product complex of the gas-phase reaction Ru(dmpd)2 + Si(NH2)4 → Ru(dmpd)(NH2) + Si(NH2)3(CH(C(CH2)(CH3))2), singlet; second reactant: a molecular model of an amino group; surface modeled: silicon nitride; dmpd: 2,4-dimethylpentadienyl by ωB97X-D3(BJ) -> Si-C internuclear distance for the bond formed in going from reactants to products 1.89 Å, Si-C Mayer bond order (bond formed by the reaction) 0.98